compound  space group  case  method  remark  substitution energy E_sub [eV]
TaLaBa₂O₆  R3̄  Fe substitutional on Ta (Fe_Ta), 1 in every 4 substituted  DFT (r2SCAN)  doubtful  7.39
GaZn₃Pt₄  C2/m  Tl substitutional on Ga (Tl_Ga), 1 in every 4 substituted  DFT (r2SCAN)  -  2.00